## MgZn2SeTe2 (Imm2, #44)
PBE0@PBE results
theoretical Eg (direct): 2.777 eV

## Sb2Ga2YN5 (I-4m2, #119)
DFT-PBEsol results
N(E) within ~0.4 eV of EF: 0.315 states/eV per atom